[r2SCAN] VGa3 (I4/mmm): D(E) averaged from about 0.4 eV below to about 0.4 eV above E_F = 0.237 states/eV per atom
[HSE06] tetragonal CoNi2Cu2Al5 (P4mm): D(E) averaged from about 0.2 eV below to about 0.2 eV above E_F = 0.198 states/eV per atom, maximum site-projected spin moment = 1.216 μ_B
[HSE06] cubic tetracobalt nitride (Pm-3m), Cl on the N site (Cl(N)), 1 out of 8: maximum site-projected spin moment = 2.255 μ_B
[HSE06] trigonal Sn4Ge2STe5 (P3m1), Sb on the Te site (Sb(Te)) (site 5 of 5), 1 out of 20: calculated HOMO-LUMO energy gap ΔE_HL = 0.000 eV
[AM05] monoclinic Ge6Si5C3 (Cm), P on the C site (P(C)) (next to 4 Ge), 1 out of 6 (remark: doubtful: it includes the strain energy of another functional's geometry): ΔE_sub = -1.46 eV
[optB88-vdW] Ba2AlSiP (P21/m), (010) surface, 17.3 Å film: electron affinity (EA) = 2.93 eV
[r2SCAN] monoclinic BaAg3Sb2 (110) surface (C2/m), 8.8 Å thick layer: workfunction = 3.45 eV
[HSE03] trigonal ordered PdSe0.25S1.75 (P3m1): D(E) averaged from about 0.4 eV below to about 0.4 eV above E_F = 0.247 states/eV per atom
[HSE06] monoclinic Zn3Ta2O8 (C2/c), Sc on the Zn site (Sc(Zn)) (site 2 of 2), 1 out of 6: a = 8.871 angstrom, b-axis lattice constant = 8.460 angstrom, c lattice constant = 9.572 angstrom, average distance from the dopant site to its 4 nearest neighbors = 1.990 angstrom, relative variation of the volume per atom = 1.478 %
[HSE06] orthorhombic SrMg2CrN4 (Pmn2_1): calculated max. energy gap near E_F = 2.800 eV, calculated HOMO-LUMO energy gap ΔE_HL = 2.800 eV
[PBEsol] rhombohedral V2CoNiSi2 (R-3m): D(E) averaged from about 0.4 eV below to about 0.4 eV above E_F = 0.915 states/eV per atom, DOS spin polarization near E_F = 14.69 %, maximum site-projected spin moment = 0.410 μ_B
[r2SCAN+rVV10] monoclinic Ge5Si (C2): calculated max. energy gap near E_F = 0.875 eV, calculated HOMO-LUMO energy gap ΔE_HL = 0.875 eV
[mBEEF] In2GaP3 (P21), Cd substituting for In (site 2 of 2), 1 in 8 (remark: doubtful: it includes the strain energy of another functional's geometry): ΔE_sub = 1.14 eV
[PBEsol] hexagonal CaZn2 (P6_3/mmc), neutral Zn-site vacancy (V(Zn)) (12-fold site), 36 atoms/cell: D(E) averaged from about 0.4 eV below to about 0.4 eV above E_F = 0.474 states/eV per atom
[r2SCAN] monoclinic PbCd3S4 (Pm), neutral interstitial O (O(i)), 32 atoms/cell: maximum host-atom displacement = 0.378 angstrom
[r2SCAN+SOC] Pt3Ag2 (R-3m), (0001) surface, 11.7 Å film: workfunction = 5.82 eV
[r2SCAN] triclinic Pt2Pd8Bi (P-1), neutral Pd-site vacancy (V(Pd)) (site 3 of 4), 33 atoms/cell: mean outward NN displacement Δr around the defect = -0.045 angstrom, maximum host-atom displacement = 0.116 angstrom
[r2SCAN] cubic MgZrRuRh (110) surface (F-43m), 8.9 Å thick layer: D(E) averaged from about 0.2 eV below to about 0.2 eV above E_F = 0.691 states/eV per atom
[r2SCAN] Cd5Zn3Se8 (P3m1), neutral Zn interstitial, 48-atom cell, from the pure elements: formation enthalpy = 2.02 eV
[PBEsol+DMFT] infinite-layer SrCuO2 (P4/mmm): max. long-lived d moment (PM state) = 0.163 μ_B, maximum equal-time d-shell moment = 0.748 μ_B
[r2SCAN+SOC] tetragonal Rh2CuAl (P4/mmm), neutral Al on the Rh site (Al(Rh)), 32 atoms/cell: D(E) averaged from about 0.4 eV below to about 0.4 eV above E_F = 0.662 states/eV per atom
[PBEsol] hexagonal Co4Ni3Pd (P-6m2): D(E) averaged from about 0.4 eV below to about 0.4 eV above E_F = 1.118 states/eV per atom, DOS spin polarization near E_F = -69.14 %, maximum site-projected spin moment = 1.702 μ_B, orbital part of the moment on the most strongly magnetic element = 0.067 μ_B, mixing enthalpy with respect to P-6m2 CoNi and P-6m2 CoPd = 13.57 meV atom⁻¹
[PBEsol] KPbIrH6 (P3m1), Sn substituting for Ir, 12.5% Sn (remark: doubtful): net spin magnetization integrated over the cell = 0.500 μ_B, maximum site-projected spin moment = 0.019 μ_B
[HSE06] Ti5Si (Cmmm), (100) surface, 9.8 Å film: workfunction = 3.84 eV
[v2-sregTM] tetragonal PtAu2Zn (P4/mmm): D(E) averaged from about 0.4 eV below to about 0.4 eV above E_F = 0.190 states/eV per atom
[r2SCAN] monoclinic Sc6N5 (110) surface (C2/m), 4.5 Å thick layer: calculated energy band gap = 0.00 eV
[v2-sregTM] tetragonal ZrAuAl2 (P4/mmm), Pt on the Au site (Pt(Au)), 1 out of 8: D(E) averaged from about 0.4 eV below to about 0.4 eV above E_F = 0.403 states/eV per atom
[AM05] NiTa2S6, neutral S-site vacancy (V(S)) (next to 1 Ni and 2 Ta) in a sheet, 27-atom cell, chemical potentials of the pure elements (remark: doubtful: it includes the strain energy of another functional's geometry): formation enthalpy = 2.43 eV
[HSE06] monoclinic Sr2Sc2O5 (110) surface (C2/m), 7.7 Å thick layer: average nearest-neighbor distance ⟨d_NN⟩ = 2.056 angstrom, extent of the slab's atomic coordinates along the surface normal = 6.424 angstrom, shortest interatomic distance = 1.925 angstrom
[PBEsol] orthorhombic MgMnSn4 (Fmmm): D(E) averaged from about 0.4 eV below to about 0.4 eV above E_F = 0.556 states/eV per atom, maximum site-projected spin moment = 2.035 μ_B
[LDA] kusachiite (copper bismuth oxide) (remark: not the ground state; doubtful: it includes the strain energy of another functional's geometry): formation energy = -1.10 eV/atom
[HSE12s] MgSc2Ni (P4/mmm), (110) surface, 6.8 Å film: D(E) averaged from about 0.2 eV below to about 0.2 eV above E_F = 0.760 states/eV per atom